{"compound": "Hg2Cd3Te5", "space_group": "R3m", "system": "Ga substituting for Cd (GaCd) (site 3 of 3), 11.1% Ga", "method": "WC", "calculated highest occupied to lowest unoccupied eigenvalue gap [eV]": 0.000}
{"compound": "wurtzite-stannite SnZnAg2S4", "system": "As substituting for S (AsS) (site 1 of 3), 1 in 16", "method": "DFT-LDA", "calculated highest occupied to lowest unoccupied eigenvalue gap [eV]": 0.000}
{"compound": "SiGe7", "space_group": "P3m1", "system": "neutral antisite Si on the Ge sublattice (SiGe) (site 3 of 7), 72-atom cell", "method": "GGA-PBEsol", "calculated highest occupied to lowest unoccupied eigenvalue gap [eV]": 0.038}
{"compound": "Ti2ZrHfSe8", "space_group": "Pmm2", "method": "r²SCAN", "calculated highest occupied to lowest unoccupied eigenvalue gap [eV]": 0.173}
{"compound": "AlSb", "space_group": "F-43m", "system": "neutral Sb-on-Al antisite, 32-atom cell", "method": "DFT-LDA", "calculated highest occupied to lowest unoccupied eigenvalue gap [eV]": 0.333}
{"compound": "NiTiGe", "space_group": "Pnma", "system": "neutral Ni vacancy (VNi), 24-atom cell", "method": "vdW-DF2", "calculated highest occupied to lowest unoccupied eigenvalue gap [eV]": 0.000}
{"compound": "InSc2Y2N5", "space_group": "R3m", "system": "Si substituting for N (SiN) (site 3 of 5), 1 in 15", "method": "HSE", "calculated highest occupied to lowest unoccupied eigenvalue gap [eV]": 0.000, "total spin moment per cell [μ_B]": 1, "largest local magnetic moment (spin contribution) [μ_B]": 0.223}
{"compound": "double perovskite InAgCs2Br6", "space_group": "Fm-3m", "method": "r²SCAN", "calculated highest occupied to lowest unoccupied eigenvalue gap [eV]": 0.729}
{"compound": "GaInSb2", "space_group": "P3m1", "system": "Pb substituting for Ga (PbGa) (site 1 of 3), 16.7% Pb", "method": "GGA-PBEsol", "calculated highest occupied to lowest unoccupied eigenvalue gap [eV]": 0.000}
{"compound": "Sn3S2Se4", "space_group": "P-3m1", "system": "P substituting for S (PS), 12.5% P", "method": "HSEsol", "calculated highest occupied to lowest unoccupied eigenvalue gap [eV]": 0.131, "total spin moment per cell [μ_B]": 1, "largest local magnetic moment (spin contribution) [μ_B]": 0.244}
{"compound": "ReIrLi2O6", "space_group": "R-3", "method": "GGA-PBE", "calculated highest occupied to lowest unoccupied eigenvalue gap [eV]": 0.146}
{"compound": "Sn2GeSi", "space_group": "P3m1", "system": "In substituting for Sn (InSn) (next to 1 Si and 3 Sn), 6.25% In", "method": "r²SCAN", "calculated highest occupied to lowest unoccupied eigenvalue gap [eV]": 0.000}
{"compound": "AlGaO3", "space_group": "Cm", "system": "P substituting for O (PO) (next to 1 Al and 2 Ga), 8.33% P", "method": "HSE06@PBE", "calculated highest occupied to lowest unoccupied eigenvalue gap [eV]": 1.667, "total spin moment per cell [μ_B]": 1, "largest local magnetic moment (spin contribution) [μ_B]": 0.267}
{"compound": "C", "space_group": "R-3m", "method": "HSE03", "calculated highest occupied to lowest unoccupied eigenvalue gap [eV]": 0.000}
{"compound": "Al4As3Bi", "space_group": "P3m1", "system": "neutral Al vacancy (VAl) (site 3 of 4), 32-atom cell", "method": "HSE", "remark": "doubtful: the step to a band edge, which was taken from another method's bands, may not hold here", "calculated highest occupied to lowest unoccupied eigenvalue gap [eV]": 0.000}
{"compound": "SnBr2", "space_group": "Pnma", "system": "neutral Sn vacancy, 24-atom cell", "method": "HSE06@PBE", "calculated highest occupied to lowest unoccupied eigenvalue gap [eV]": 1.793}
{"compound": "AlGa2AsSb2", "space_group": "P3m1", "method": "DFT-LDA", "calculated highest occupied to lowest unoccupied eigenvalue gap [eV]": 0.000}
{"compound": "B20 CoSi", "space_group": "P213", "system": "Cu substituting for Co (CuCo), 1 in 16", "method": "GGA-PBEsol", "calculated highest occupied to lowest unoccupied eigenvalue gap [eV]": 0.000}
{"compound": "Ga3As2Sb", "space_group": "P3m1", "system": "Se substituting for Sb (SeSb) (site 1 of 2), 1 in 6", "method": "r²SCAN", "calculated highest occupied to lowest unoccupied eigenvalue gap [eV]": 0.000}
{"compound": "Ge3Si5", "space_group": "Amm2", "system": "neutral Ge vacancy (VGe) (site 1 of 2), 32-atom cell", "method": "r²SCAN", "calculated highest occupied to lowest unoccupied eigenvalue gap [eV]": 0.000}
{"compound": "Bi2Sb4Te9", "space_group": "P-3m1", "method": "DFT-LDA", "calculated highest occupied to lowest unoccupied eigenvalue gap [eV]": 0.157}
{"compound": "Co3LiO6", "space_group": "C2/m", "system": "neutral Co vacancy (VCo) (site 1 of 2), 30-atom cell", "method": "WC", "calculated highest occupied to lowest unoccupied eigenvalue gap [eV]": 0.000}
{"compound": "AlGaB2N4", "space_group": "P3m1", "system": "Zn substituting for Ga (ZnGa), 1 in 4", "method": "GGA-PBE", "calculated highest occupied to lowest unoccupied eigenvalue gap [eV]": 0.000}
{"compound": "In5NP2As2", "space_group": "R3m", "system": "Se substituting for P (SeP) (site 2 of 2), 12.5% Se", "method": "vdW-DF-C09", "calculated highest occupied to lowest unoccupied eigenvalue gap [eV]": 0.000}